We ran r²SCAN + T-matrix on interstitial Mg in alpha-Ga2O3 [R-3c] (charge +2) (remark: not checked against measurements; the defect's scattering is probably a little low; a charged defect's resonance can depend on the cell's size) and found that its f_res,min from the phonon scattering phase shifts, sharp or broad resonance is 4.0 THz.
When the recoil ejection of GeCl from the surface of initially clean Ge(100)-p(2×2) (asymmetric dimers) with 6.3 Cl/nm² added (single trajectory, recoil energy 6.591 eV, whole GeCl group kicked along the outward surface normal, 3 Ge–Ge bonds to the surface, group's Ge atom 2.03 Å below the topmost atom, 1.28 nm² cell, 0 K) is calculated with r²SCAN molecular dynamics, the magnetic moment summed over the atomic spheres of the GeCl at 166.52 fs is 0.00 μ_B and the magnetic moment summed over the atomic spheres of the GeCl at 202.25 fs is 0.24 μ_B.
When the transition state for the oxidative addition reaction Pt(PF3)3 + HI → PtHI(PF3)3 in the gas phase (singlet pathway) is calculated with ωB97X-D3(BJ), the r_I–H (breaking bond) is 1.64 Å, the Mayer bond order of the breaking I–H bond is 0.89, the incipient Pt–I bond distance is 2.95 Å, the MBO of the forming Pt–I bond is 0.28, the incipient Pt–H bond distance is 2.31 Å and the MBO of the forming Pt–H bond is 0.06.
When gallium- and chlorine-doped TiO2 of the α-PbO2 type (1 Ga in place of titanium and 1 Cl in place of oxygen in 16 formula units) (most favorable arrangement found, P1 symmetry, no external stress) is calculated with r²SCAN+rVV10 (remark: not checked against measurements; the α-PbO2-type cell's phonons weren't tested), the shortest cell length is 4.568 Å, the middle value of the three lattice constants is 4.914 Å, the longest cell parameter is 5.541 Å, the V/f.u. is 31.09 Å^3 and the max. displacement from ideal site is 0.36 Å.
We ran r²SCAN ΔSCF on r²SCAN+rVV10 geometries on a Ti atom (bonded to 4 I, and to 4 Rh of the surface) of intact adsorbed TiI4 on adsorbate-free Rh (111) facet (coverage 1.01 × 10¹⁴ cm⁻²) (remark: its lab check passed, but had no case like this; partly dissociated, with a bond stretched by over 18%; its calibration, in a metal, may not carry over; at best metastable, as a reacted form is lower; less sure for a transition metal in a compound) and found that its BE(Ti 2p3/2) relative to the Fermi edge with single-line experimental calibration is 454.48 eV.
We ran r²SCAN ΔSCF on r²SCAN+rVV10 geometries on an N atom (in a molecule with no bond to the surface; bonded to 2 H and C; accepting an H bond from O, donating an H bond to O) of intact adsorbed ethylenediamine on α-cristobalite SiO2(101) with 4.9 single silanols per nm² (coverage 0.61 per nm²) (remark: its lab check passed, but had no case like this) and found that its N 1s BE (vs. E_vac of the adsorbate-free surface, one-point calibration to experiment) is 405.11 eV.
We ran scalar-relativistic r²SCAN on a single gas-phase pair of neutral Hf and Hg atoms (most stable electronic state found) and found that its energy spacing of the two most stable electronic configurations identified at an interatomic distance of 1 Å is 0.04 eV, its energy spacing of the two most stable electronic configurations identified at an interatomic distance of 1.1 Å is 0.33 eV, its energy spacing of the two most stable electronic configurations identified at an interatomic distance of 1.2 Å is 0.56 eV, its energy spacing of the two most stable electronic configurations identified at an interatomic distance of 1.3 Å is 0.64 eV, its energy spacing of the two most stable electronic configurations identified at an interatomic distance of 1.4 Å is 0.68 eV and its energy spacing of the two most stable electronic configurations identified at an interatomic distance of 1.5 Å is 0.64 eV.
We ran r²SCAN+rVV10 on a surface W atom (bonded to 2 O, H and 10 W; 1.2 Å below the adsorbate-free surface's top heavy atom) beside the adsorbed product of the step H2O → OH* + H* (H2O dissociates at a bond to H) on W(110)-(2×1) with 0.5 ML of O in threefold hollow sites (coverage 0.88 × 10¹⁴ cm⁻²) (remark: the product may have lower forms) and found that its minimum bond distance r_min(W–O) is 2.03 Å, its distance from W to its farthest bonded O neighbor is 2.08 Å, its bonded W–H distance is 2.19 Å, its minimum W–W bond length is 2.66 Å and its W-W bond length (max) is 3.19 Å.
We ran LDA on r²SCAN+rVV10 geometries on a short-circuited ZrB2(0001)/Hf0.5Zr0.5O2(001)/ZrB2(0001) capacitor with a polar Pca2_1 film and Zr-terminated electrodes (8 cation layers thick, ordered alloy, AlB2-type ZrB2 strained to match the film, abrupt interfaces, single domain, polarization relative to cubic fluorite) (remark: not checked against measurements; the film became distorted at an interface) and found that its E⊥ in the film (normal to the film plane, negative if opposing P) is -3.4 MV/cm.
When the Na-O pair (Na_Ca–O_F) in fluorite CaF2 (charge +2, Cs symmetry, atom: the defect's Na, with 5 F and 1 O as neighbours) is calculated with r²SCAN (remark: the structure may be metastable in r2SCAN; the structure changed as it relaxed), the Einstein wavenumber ν̃_E in the stiffest direction with the remaining atoms held fixed is 304 1/cm, the single-atom vibrational frequency along the axis of intermediate stiffness with all other atoms frozen is 286 1/cm and the Einstein-oscillator wavenumber ν̃_E for one atom vibrating along its axis of smallest force constant in an otherwise rigid lattice is 245 1/cm.
When the product complex for the gas-phase ligand-exchange reaction MoO2(C2H5)Cl + Zn(C2H5)2 → MoO2(C2H5)2 + Zn(C2H5)Cl (total electron spin 0) is calculated with r²SCAN-D4//ωB97X-D3(BJ) (ωB97X-V for some structures) (remark: not checked against measurements), the H_rel (298 K, separated reactants as zero) is -102.1 kJ/mol.
We ran harmonic transition-state theory on r²SCAN+rVV10//rev-vdW-DF2 on the NH3* → NH2* + H* step on iridium(111) carrying 2.5 preadsorbed N,N'-dimethylacetamidinate (Me-amd) ligands per nm² (1.61 nm² cell, Me-amd: N,N'-dimethylacetamidinate) (remark: the same calculation in rev-vdW-DF2 missed its lab check on clean surfaces' barriers) and found that its log10(kf/s⁻¹) at 200 °C is 3.1, its log10(kf/s⁻¹) at 300 °C is 4.9, its log10(kf/s⁻¹) at 400 °C is 6.1 and its 300 °C reverse rate constant per site at unit coverages, log10(k/s⁻¹) is 5.0.
When B on Si's site with added H near the interface of pseudomorphic Si0.75Ge0.25 on Si(001) (3.4 Å into the Si0.75Ge0.25 from interface 1) is calculated with r²SCAN (remark: one site in one model; a metastable level in HSE06; the passivant doesn't stay bonded at the defect; its rebonding leaves an atom further out short of a bond; the same calculation in HSE06 missed its lab check), the (-1/-2) charge transition level above the VBM of Si0.75Ge0.25 is 0.22 eV.
We ran LAK on r²SCAN geometries on an H atom (of a hydroxyl; nearest O at 0.988 and 1.63 Å; its O has Zn at 1.85 Å (which has 4 O), Zn at 1.95 Å (3 O)) at interstitial H (charge -1; as a hydroxyl; nearest metals Zn at 2.3 Å, Ga at 2.4 Å, Ga at 2.5 Å, Zn at 2.6 Å and Ga at 3.3 Å) in amorphous Ga-Zn-O with Ga:Zn = 2:1 (remark: such values missed their lab check, which had only other elements; a learned potential made the glass; it may ionize in a larger cell; metals trap two of the electrons) and found that its electric quadrupole coupling constant C_Q of the ²H nucleus is 0.212 MHz and its asymmetry ηQ of the quadrupole coupling tensor is 0.06.
We ran r²SCAN ΔSCF on an N atom (bonded to 1 N at 1.41 Å and 4 Ti at 2.02 to 2.26 Å; 2.7 Å from the defect's centre; in the electrode's outer plane) at interstitial O (2.3 Å into the electrode from the electrode's outer plane) in a stack of amorphous ZrO2 between TiN(001) electrodes with 5.2 more O per nm² (remark: atoms' shifts narrowly missed their lab check; one small model of the interface; includes a wider rearrangement of the stack; atoms move off their sites) and found that its N 1s core-level shift (CLS) referenced to the same atom in the defect-free cell is 1.14 eV.
We ran r²SCAN+rVV10 on Zr(NMe₂)₄ on bare Ti(0001) (adsorbed as the whole molecule, 0.84 per square nanometre) (remark: may include a change of the slab's magnetic state; the slab's magnetism is unchecked; the slab's magnetism is probably much exaggerated; at best metastable, as a reacted form is lower in r2SCAN+rVV10) and found that its shortest Zr(adsorbate)-Ti(surface) bond length is 2.86 Å, its shortest H(adsorbate)-Ti(surface) bond length is 2.20 Å, its shortest N(adsorbate)-Ti(surface) bond length is 2.12 Å, its maximum change in Zr–N bond length upon adsorption is 0.228 Å, its maximum change in C–N bond length upon adsorption is 0.032 Å and its maximum change in C–H bond length upon adsorption is 0.031 Å.